Calculations on the reaction O-WF5* + BH3 → O-WHF4* + BH2F (ligand swap with a co-reactant; following O-H* + WF6 → O-WF5* + HF; the grafted W is bonded to one O of the surface) on hydroxylated (101) surface of α-cristobalite SiO₂, 4.9 OH nm⁻², all single silanols (in-plane supercell area 1.63 nm²) with transition-state theory on HSE06-D3(BJ)//r2SCAN+rVV10 (remark: not checked against measurements; a higher saddle may lie on the way; a lower path may exist; the products lie above the transition state) yield a log10 of the rate of crossing the barrier in s⁻¹ (from the gas at 1 Torr, per free site, 200 °C) of 0.6, a log10 of the rate of crossing the barrier in s⁻¹ (from the gas at 1 Torr, per free site, 300 °C) of 0.7, a log10 of the rate of crossing the barrier in s⁻¹ (from the gas at 1 Torr, per free site, 400 °C) of 0.8, a log10 of the rate constant of crossing the barrier in s⁻¹ (from the adsorbed state, 100 °C) of -0.1, a log10 of the rate constant of crossing the barrier in s⁻¹ (from the adsorbed state, 200 °C) of 2.5 and a log10 of the rate constant of crossing the barrier in s⁻¹ (from the adsorbed state, 300 °C) of 4.2.